formula  symmetry  system  expt.  theory  remark  surface energy [J/m2]
3R-CuYO2 (11-20)  -  7.0 Å slab  -  DFT-PBE  -  0.91
GaP (gallium(III) phosphide)  R-3m, No. 166  (0001) surface, 12.6 Å slab  GaP (F-43m): surface energy 0.94 J/m² ((110) face, fracture energy, fracture experiments)  r²SCAN+D3(BJ)  doubtful: it includes the strain energy of another functional's geometry  1.88
HfPtSi  Pnma  (010) surface, 3.9 Å film  -  DFT-r2SCAN  doubtful: it includes the strain energy of another functional's geometry  2.14
Mg3 O5 Zn2 (010)  Immm, No. 71  4.3 Å slab  -  rigid-ion Morse (force field)  -  1.05
In1 N6 Sc5 (010)  Cmmm, No. 65  13.7 Å slab  -  MACE-MPA-0 (machine-learned potential)  -  1.39
Pb3 Si5 (11-20)  R3m, No. 160  8.6 Å slab  -  DFT-PBE  -  0.46
Au1 Pd1 Sn8 (010)  C222, No. 21  17.4 Å slab  -  DFT-PBE  doubtful: it includes the strain energy of another functional's geometry  0.48
hcp terbium metal (0001)  -  5.8 Å slab  -  DFT-PBE  not the ground state  0.78